At the PBEsol level, monoclinic (P21/c) HfO2 with Sr on 6.25% of the cation sites and compensating vacancies on 3.12% of the O sites (clamped to the polar phase's (001) plane at +2% biaxial strain, in its own lowest orientation, one quasi-random Hf30Sr2O62 cell) (remark: not checked against measurements) shows a calculated VBM–CBM gap (counting any defect levels) of 3.50 eV.
At the r2SCAN level, N-doped antipolar Pbca Hf0.5Zr0.5O2 (3.12% of anion sites) with charge-compensating vacancies on 1.56% of the O sites (stress-free, one quasi-random Hf16Zr16O61N2 cell) (remark: not checked against measurements) shows a calculated VBM–CBM gap (counting any defect levels) of 3.74 eV.
At the HSE06 level, ZrO2 in the polar orthorhombic Pca2_1 structure with Al replacing 3.12% and Gd replacing 3.12% of the cations, charge-balanced by vacancies on 1.56% of the O sites (stress-free, one quasi-random Zr30AlGdO63 cell) (remark: not checked against measurements; 4f levels left out) shows a calculated VBM–CBM gap (counting any defect levels) of 5.27 eV.
According to HSE06 on r2SCAN+rVV10 geometries, Ce-doped antipolar orthorhombic Pbca HfO2 with 6.25% of the cation sites occupied by Ce (clamped to the polar phase's (111) plane at 0% biaxial strain, in its own lowest orientation, one quasi-random Hf30Ce2O64 cell) (remark: not checked against measurements) has a calculated VBM–CBM gap (counting any defect levels) of 4.14 eV.
According to PBEsol, Mg/Zr co-substituted GaN in the layered hexagonal phase, kept flat, with cation-site fractions of 8.33% and 8.33%, respectively (stress-free, one quasi-random Ga40Mg4Zr4N48 cell) (remark: the same calculation in HSE06 missed its lab check) has a calculated VBM–CBM gap (counting any defect levels) of 1.31 eV.
According to HSE06 on r2SCAN+rVV10 geometries, perovskite SrTiO3 with 1 La for Sr and 1 Al for Ti in 4 formula units (lowest arrangement found, (001) film clamped to the lattice of LaNiO3, space group P2) (remark: not checked against measurements; for one orientation of the dopants) has a calculated VBM–CBM gap of 3.56 eV.
At the PBEsol level, polar orthorhombic (Pca21) HfO2 with La on 12.5% of the cation sites and compensating vacancies on 3.12% of the O sites (stress-free, one quasi-random Hf28La4O62 cell) (remark: not checked against measurements) shows a calculated VBM–CBM gap (counting any defect levels) of 3.98 eV.
According to HSE06 on r2SCAN+rVV10 geometries, B-doped wurtzite GaN with B on 4.17% of cation sites ((0001) film at +2% biaxial strain, one quasi-random Ga46B2N48 cell, uniform polarization reversal through the layered hexagonal structure) has a calculated VBM–CBM gap (at the transition state) of 3.11 eV.
According to HSE06 on r2SCAN+rVV10 geometries, sphalerite-type GaN with Sr and Zr occupying 8.33% and 8.33% of the cation sublattice, respectively (stress-free, one quasi-random Ga40Sr4Zr4N48 cell) (remark: this method missed its lab check) has a calculated VBM–CBM gap (counting any defect levels) of 2.54 eV.
At the LDA level, a rutile TiO2/SiO2 (001) superlattice (5 and 1 cation planes in turn, stress-free, space group C2/m) (remark: not checked against measurements) shows a calculated VBM–CBM gap of 1.72 eV.
According to LDA, a stack of α-In2Se3 (fourfold side up), α-In2Se3 (fourfold side down) and α-In2Se3 (fourfold side down) (bottom to top) in AcBbA BaAcB AbBcA stacking (sites lettered from the bottom, anions in capitals) (remark: not checked against measurements; rough, as the gap is nearly or fully closed; a negative gap means that bands overlap) has a calculated VBM–CBM gap of -0.08 eV.
At the LDA level, Mg/Si co-substituted AlN in the layered hexagonal phase, kept flat, with cation-site fractions of 12.5% and 12.5%, respectively (stress-free, one quasi-random Al36Mg6Si6N48 cell) (remark: the same calculation in HSE06 missed its lab check) shows a calculated VBM–CBM gap (counting any defect levels) of 2.98 eV.